With HISS, we obtain for a Sc substitutional on Hf (Sc_Hf) in Hf3Zr3CoSb2 (P-62m, no. 189) (16.7% Sc) a DOS near EF (about ±0.4 eV) of 0.518 states/eV per atom.